DFT results

1. niobium iron boride Nb2FeB2 (Immm, no. 71): r2SCAN PDOS(EF) of niobium 4d orbitals per eV per atom of Nb 0.42, PDOS(EF) of iron 3d orbitals per eV per atom of Fe 0.54, PDOS(EF) of boron 2p orbitals per eV per atom of B 0.11
2. cobalt zinc boride Co2ZnB (C2/m, no. 12): r2SCAN PDOS(EF) of cobalt 3d orbitals per eV per atom of Co 0.87, PDOS(EF) of zinc 3d orbitals per eV per atom of Zn 0.013, PDOS(EF) of boron 2p orbitals per eV per atom of B 0.14